Compound & Method & Result \\
\hline
hexagonal PtSb(10-11) on top of hexagonal YCuO2(10-10) & r²SCAN+rVV10 & shortest distance across 2.24 Å; interface dipole 0.863 eV \\
hexagonal PtSb(10-10) on top of cubic MgTe2(110) & r²SCAN+rVV10 & shortest distance across 2.69 Å; interface dipole -0.00775 eV \\
cubic InP(110) on top of SiO2(100) [I-42d] & r²SCAN+rVV10 & shortest distance across 1.68 Å \\
cubic Ag(111) on top of orthorhombic Ba5Sb4(201), coincidence cell 2 & r²SCAN+rVV10 & shortest distance across 2.77 Å; interface dipole 1.63 eV \\
cubic YPt3(100) on top of tetragonal BaTiO3(100) & r²SCAN+rVV10 & shortest distance across 2.52 Å; interface dipole -0.504 eV \\
Fm-3m Au(100) on Pnnm PtO2(110) & r²SCAN+rVV10 & shortest distance across 2.12 Å; interface dipole -2.13 eV \\
cubic Sc3InN(110) on top of hexagonal CaP(10-10) & r²SCAN+rVV10 & shortest distance across 2.49 Å; interface dipole 0.0345 eV \\
P4/mmm FePd(100) on P21/c LaTaO4(001) & r²SCAN+rVV10 & shortest distance across 1.99 Å; interface dipole 1.75 eV \\
Pm-3m YZn(110) on R-3m KLaTe2(10-14) & r²SCAN+rVV10 & shortest distance across 3.06 Å; interface dipole 0.527 eV \\
orthorhombic NiSi(011) on top of orthorhombic Ag3PS4(110) & r²SCAN+rVV10 & shortest distance across 2.21 Å; interface dipole 0.100 eV \\
cubic Pd(100) on top of hexagonal YInO3(10-10) & r²SCAN+rVV10 & shortest distance across 2.07 Å; interface dipole 1.13 eV \\
cubic Ta(111) on top of rhombohedral Sb2TeSe2(0001) & r²SCAN+rVV10 & shortest distance across 2.68 Å; interface dipole -0.834 eV \\
cubic Cu(111) on top of rhombohedral CaPtF6(12-32) & r²SCAN+rVV10 & shortest distance across 2.03 Å; interface dipole -1.16 eV \\
cubic K(100) on top of cubic LiF(100) & r²SCAN+rVV10 & shortest distance across 3.09 Å; interface dipole 0.937 eV \\
orthorhombic IrGe(011) on top of tetragonal KAgO(110) & r²SCAN+rVV10 & shortest distance across 1.84 Å; interface dipole 3.22 eV \\
tetragonal TiSb2(112) on top of monoclinic Nb2O5(100) & r²SCAN+rVV10 & shortest distance across 1.92 Å; interface dipole -0.377 eV \\